Q: What does PBEsol+DMFT at 600 K with a fixed double counting give for MnFe3Si4 (R3)?
A: The magnetic ions' share of the states at the poorer edge of the gap by DMFT, taken as 0 if there is no gap or a wide band sets it is 0.00 %.

Task: estimate the r²SCAN+DMFT at 600 K result for orthorhombic CuNi$_{3}$O$_{6}$ (Cmmm, no. 65).
Answer: magnetic ions' share of the states at the poorer edge of the gap by DMFT, taken as 0 if there is no gap or a wide band sets it 0.00 %

Q: What does PBEsol+DMFT at 600 K with a fixed double counting give for Rh?
A: The magnetic ions' share of the states at the poorer edge of the gap by DMFT, taken as 0 if there is no gap or a wide band sets it is 0.00 %.

Task: estimate the PBEsol+DMFT at 600 K with J = 1 eV and a fixed double counting result for Heusler Fe$_{2}$TiAl (j: 1.0, double counting: fixed, bands: pbesol, kelvin: 600).
Answer: magnetic ions' share of the states at the poorer edge of the gap by DMFT, taken as 0 if there is no gap or a wide band sets it 0.00 %

Q: What does r²SCAN+DMFT at 600 K give for orthorhombic Ti$_{4}$GaN$_{2}$ (Cmcm, no. 63)?
A: The magnetic ions' share of the states at the poorer edge of the gap by DMFT, taken as 0 if there is no gap or a wide band sets it is 0.00 %.

Task: estimate the r²SCAN+DMFT at 600 K with a fixed double counting result for orthorhombic Ti$_{5}$Sb (Cmmm, no. 65).
Answer: magnetic ions' share of the states at the poorer edge of the gap by DMFT, taken as 0 if there is no gap or a wide band sets it 0.00 %

Q: What does r²SCAN+DMFT at 600 K with a fixed double counting give for Co2TaGa (Fm-3m)?
A: The magnetic ions' share of the states at the poorer edge of the gap by DMFT, taken as 0 if there is no gap or a wide band sets it is 0.00 % and the mean lasting moment of the Co atoms by DMFT is 0.42 μB.

Q: What does r²SCAN+DMFT at 600 K with a fixed double counting give for rhombohedral Fe$_{6}$CoGe (R$\bar{3}$m, no. 166) (double counting: fixed, bands: r2scan, kelvin: 600)?
A: The magnetic ions' share of the states at the poorer edge of the gap by DMFT, taken as 0 if there is no gap or a wide band sets it is 0.00 % and the mean lasting moment of the Fe atoms by DMFT is 1.67 μB.

Task: estimate the PBEsol+DMFT at 600 K with a fixed double counting result for Ti3Co5 (Cmmm).
Answer: magnetic ions' share of the states at the poorer edge of the gap by DMFT, taken as 0 if there is no gap or a wide band sets it 0.00 %

Task: estimate the r²SCAN+DMFT at 600 K with a fixed double counting result for monoclinic Ti$_{6}$C$_{5}$ (C2/m, no. 12).
Answer: magnetic ions' share of the states at the poorer edge of the gap by DMFT, taken as 0 if there is no gap or a wide band sets it 0.00 %

Task: estimate the PBEsol+DMFT at 600 K with a fixed double counting result for orthorhombic ZrTi$_{2}$S (Cmcm, no. 63).
Answer: magnetic ions' share of the states at the poorer edge of the gap by DMFT, taken as 0 if there is no gap or a wide band sets it 0.00 %

Q: What does r²SCAN+DMFT at 600 K with a fixed double counting give for tetragonal CaCo$_{2}$Si$_{2}$ (I4/mmm, no. 139)?
A: The magnetic ions' share of the states at the poorer edge of the gap by DMFT, taken as 0 if there is no gap or a wide band sets it is 0.00 %.